Computed values

Formula; System; Functional; Remark; Result
SiH₃CH₃* dissociation to SiH₂CH₃* and H* on the Ni/Si-terminated NiSi(111) surface with 2.6 preadsorbed Si atoms per nm²; 1.16 nm² surface supercell; harmonic transition-state theory on rev-vdW-DF2; this method missed its lab check on clean surfaces' barriers; "log10 of the forward rate constant in s⁻¹ (200 °C) 8.3; log10 of the forward rate constant in s⁻¹ (300 °C) 8.8; log10 of the forward rate constant in s⁻¹ (400 °C) 9.1; log10 of the backward rate constant in s⁻¹ (300 °C, per site at unit coverages) 3.4; log10 of the reaction probability per collision from the gas (300 °C) -3.3"
reaction dmap* → CH3N(CH3)CH2C(CH3)O* + H* on Ni-terminated δ-Ni2Si(100) (axes b < a < c) precovered with 15.3 Si per nm²; 1.05 nm² cell, dmap: 1-dimethylamino-2-propoxide; harmonic transition-state theory on r2SCAN+rVV10//rev-vdW-DF2; "the same calculation in rev-vdW-DF2 missed its lab check on clean surfaces' barriers; a structure isn't fully relaxed"; "log10 of the forward rate constant in s⁻¹ (200 °C) -5.1; log10 of the forward rate constant in s⁻¹ (300 °C) -1.8; log10 of the forward rate constant in s⁻¹ (400 °C) 0.4"